Calculated properties

Compound  System  Theory  B local-mode frequency, lower of two normal to the migration path, host frozen [cm^-1]  Higher of the two B vibrational frequencies perpendicular to the path (host atoms fixed) [cm^-1]
the transition state for diffusion of B into the Si/Ti-terminated Ti5Si3(0001) surface  2.1 B atoms/nm², between its most stable site up to 2.15 Å deep and that 2.15 to 4.3 Å deep  rev-vdW-DF2  553  558